First-principles data

Formula	Symmetry	Case	Functional	Remark	Result
WZn6	Fm-3m	Mg substitutional on Zn (MgZn), on 1 of 24 sublattice sites	PBEsol	-	energy of substitution 0.28 eV
Rb3CrH6(110) surface	Fm-3m	12.3 Å thick	HSE06	-	E_vac − E_CBM 1.35 eV
Ge7C	Imm2	neutral missing Ge atom (VGe) (site 5 of 7), 32-atom cell, C-rich growth conditions	optPBE-vdW	doubtful: it includes the strain energy of another functional's geometry	ΔEf 1.97 eV
W3MoGe2Si6	C2/m	As substituting for Si (next to 3 Mo, 5 Si and 2 W), 1 in 18	OFR2	-	density of states within about 0.4 eV of the Fermi energy 0.169 states/eV per atom
Mg8La	I4/mmm	(110) surface, 20.3 Å film	mBEEF	-	density of states within about 0.2 eV of the Fermi energy 0.500 states/eV per atom
LuAuSi(11-20) surface	P-6m2	6.4 Å thick	PBEsol	doubtful	density of states within about 0.2 eV of the Fermi energy 0.407 states/eV per atom
YAlGeO5	Pbam	F substitutional on O (FO) (next to 2 Ge), on 1 of 20 sublattice sites	HSE06	-	calculated width of the largest electronic gap close to EF 3.926 eV; calculated HOMO-LUMO energy gap ΔEHL 0.642 eV; net spin magnetic moment per cell 1 μ_B; largest on-site spin moment 0.147 μ_B
Y3Sb2Se	P-3m1	(11-20) surface, 6.4 Å film	PBEsol	-	work function Φ 3.66 eV
CuZnTe2(11-20) surface	P3m1	4.1 Å thick	r2SCAN+rVV10	-	density of states within about 0.2 eV of the Fermi energy 0.474 states/eV per atom
SrCrO4	Imma	-	CHGNet 0.3.0 (machine-learned potential)	-	bulk modulus B 26 GPa
ThOPo	P4/nmm	As substitutional on Po (AsPo), on 1 of 8 sublattice sites	PBEsol	-	a-axis length 4.099 Å; lattice constant c 7.865 Å; avg. dopant–NN distance (8 neighbors) 3.158 Å; atomic volume change ΔΩ/Ω0 -7.830 %
La3Co2Si2N3	I4/mmm	-	optPBE-vdW	-	density of states within about 0.2 eV of the Fermi energy 0.400 states/eV per atom
Sc2S3	C2/c	neutral missing Sc atom (VSc) (site 1 of 2), 30-atom cell, Sc-rich growth conditions	MS2	doubtful: it includes the strain energy of another functional's geometry	ΔEf 8.76 eV
Ga4VO8	C2/m	Sn substitutional on Ga (Sn_Ga) (4-fold site), on 1 of 8 sublattice sites	LDA	-	net spin magnetic moment per cell 2.945 μ_B; largest on-site spin moment 1.326 μ_B
MgY4Ga3	P4/mmm	neutral missing Ga atom (VGa) (site 2 of 3), 32-atom cell, chemical potentials of the pure elements	r2SCAN-L	doubtful: it includes the strain energy of another functional's geometry	ΔEf 2.41 eV
HfZrAsP	P-6m2	-	PET-OMat-S (machine-learned potential)	-	modulus of rigidity (Hill average) 79.67 GPa; Hill-averaged Young's modulus 199.2 GPa; elastic tensor component C11 206.0 GPa; elastic tensor component C12 83.10 GPa; elastic tensor component C13 98.99 GPa; elastic tensor component C33 227.2 GPa
LaAlO3(010) surface	C2/c	9.8 Å thick	TM	-	E_vac − E_CBM 2.46 eV
double perovskite MgLa2GeO6	-	Nb substitutional on Ge (NbGe), on 1 of 4 sublattice sites	PBEsol	-	net spin magnetic moment per cell 1 μ_B; largest on-site spin moment 0.387 μ_B
ZrPdSn	P6_3/mmc	-	HSE03	-	density of states within about 0.4 eV of the Fermi energy 0.566 states/eV per atom
Ca2Mn2O2SSe	P1	-	WC	-	largest on-site spin moment 4.310 μ_B
MnB2TiO6	R-3	-	r2SCAN+SOC	-	largest on-site spin moment 4.559 μ_B; largest absolute orbital contribution to an atom's magnetic moment 0.001 μ_B
La2Pd6Al	-	film, in (10-10) orientation,, around 10 Å in thickness, indices relative to the ordered structure's axes, outermost La exchanged for Y	HSE06	-	calculated E_gap 0.00 eV
Mg20NiRh15Bi4	I4mm	-	r2SCAN	-	density of states within about 0.4 eV of the Fermi energy 0.454 states/eV per atom
Sc3Rh4Ga	R-3m	neutral missing Sc atom (VSc) (8-fold site), 32-atom cell, chemical potentials of the pure elements	optPBE-vdW	doubtful: it includes the strain energy of another functional's geometry	ΔEf 3.06 eV
LaIr3Pt2	P6/mmm	Ba substituting for La, 1 in 6	PET-OMAD-S (machine-learned potential)	-	energy of substitution 1.52 eV
Ru5Co	R32	-	PBEsol	-	a-axis length 4.597 Å; lattice constant c 12.60 Å
chalcopyrite CdGeAs2	-	Cu substitutional on Cd (CuCd), 25% Cu-doped	r2SCAN	-	a-axis length 5.871 Å; lattice constant c 11.26 Å; avg. dopant–NN distance (4 neighbors) 2.403 Å; atomic volume change ΔΩ/Ω0 -4.162 %
MoPt	P4/mmm	-	LDA (VWN)	-	density of states within about 0.2 eV of the Fermi energy 0.880 states/eV per atom; avg. Fermi velocity vF 4.494 10⁵ m/s
Sn5Si4Ge	Cm	-	SevenNet-0 (machine-learned potential)	-	aggregate compressional wave velocity VP 3.994 km s⁻¹; vt (polycrystal) 1.839 km s⁻¹; Debye characteristic temperature from elastic data 204.1 K
Cr2Co3Ir3	Fmmm	-	PBEsol+SOC	doubtful	net magnetization 0.01 μ_B/atom
Hf2SSe3	P2/m	-	rVV10	-	bulk modulus B 36 GPa
Ag3AuS2	Ibam	-	PBEsol	doubtful: it relaxed to a cell whose proportions differ from the given one's by over 8%	bulk modulus B 58 GPa